DFT results

Compound, Case, Functional, Remark, Activation energy from the adsorbed state [eV]
bare a-HfO₂ slab, "ligand transfer O* + NbF5 → O-NbF4* + F*, which hands F to a top Hf atom (originally bonded to 5 O), 1.19 nm² supercell", ωB97M-V//r2SCAN+rVV10, not checked against measurements; a higher saddle may lie on the way; a ligand has nearly transferred in the adsorbed state; one patch of a glass that a learned potential made, 0.16